First-principles data

According to PBEsol on r²SCAN geometries, Sb on Ta's site in amorphous Ta4N (mean over sites) (remark: not checked against measurements; a learned potential made the glass; other atoms move most in some hops; only 2 sites gave a value; sites were chosen for an easy hop of the host's atom) has a barrier to hop into a neighbouring Ta vacancy of 1.39 eV.
According to r²SCAN on r²SCAN+rVV10 geometries, an F atom (in F4Mo; bonded to Mo; F-Mo 1.85 Å; one of 2 alike) of reacted MoF6 (split into F4MoO (with O from the slab, on O and Ti) and 2 × F (on Ti)) on bare rutile TiO2(110) (coverage 0.87 per nm²) (remark: other products may be lower) has a Bader charge of F (ground state) of -0.57 e, a Bader charge of F (with the core hole, counting its charge) of 0.06 e, an adsorbate's gain of Bader electrons with the core hole (which overstates the charge transfer) of 0.41 and a range of the initial-state F 1s shifts over the like atoms (highest less lowest) of 0.88 eV.
According to r²SCAN+rVV10//rev-vdW-DF2, the splitting of adsorbed SiHI3 into adsorbed SiHI2 and one iodine adatom on the silicon-terminated (210) face of HfSi (axis lengths b < c < a) (remark: the same calculation in rev-vdW-DF2 missed its lab check; an adsorbate has partly split; it probably has a faster way to split; further bonds break past the saddle) has an activation barrier from the adsorbed reactant of 0.07 eV.
At the RPBE//rev-vdW-DF2 level, the reaction Al(hfac)Cl2* → Al(hfac)Cl* + Cl* on Al/Cu-terminated θ-CuAl2(101) (hfac: hexafluoroacetylacetonate) (remark: this method puts whole depositions too far uphill; the surface itself rearranges) shows a reaction energy (each species adsorbed separately) of -0.47 eV.
At the HSE06 + transition-state theory with a kT/h prefactor level, an O vacancy near the interface of monoclinic HfO2(001) on amorphous SiO2 (5.9 Å into the monoclinic HfO2 from interface 2, total charge +1, reaction: H in the O vacancy → the vacancy + H on a nearby anion) (remark: one path at one site in one model; not checked against measurements) shows a log10 of the zero-point-corrected forward rate per second (at 125 °C) of -28.9 and a log10 of the zero-point-corrected forward rate per second (at 400 °C) of -11.6.
According to HSE06//r²SCAN+rVV10, the reaction N(surface) + 3/2 F2(g) → 3 F(surface) + 1/2 N2(g) on initially bare GaN(10-10), after replacing 2.0 N per nm² by 3 F each (0.99 nm² surface cell) (remark: not checked against measurements) has a mean reaction energy (from zero up to this coverage) of -11.21 eV.
According to LAK on r²SCAN geometries, a Zn atom (bonded to 4 O at 1.90 to 1.99 Å) in amorphous indium gallium zinc oxide with an atomic ratio of In:Ga:Zn = 2:1:3 (defect-free quenched configuration #7) (remark: such values missed their lab check; a learned potential made the glass) has a quadrupole coupling C_Q of ⁶⁷Zn of 18.6 MHz.
According to rev-vdW-DF2//r²SCAN+rVV10, the etch step (*O)Si(OH)3 + H2O(g) + H2O(g) → *OH + H2O(g) + Si(OH)4(g) (H2O breaking the last Si-O back bond, with a second H2O as the proton's relay; once the site has reacted with 2 H2O) on (10-10) face of α-quartz SiO2 carrying 7.6 vicinal silanol groups per nm² (1.31 nm² surface cell) (remark: not checked against measurements) has a co-adsorption energy of both molecules before reaction (negative if bound) of -1.33 eV and a reaction energy (from the separated reactants to the separated products, at the best site found) of 0.71 eV.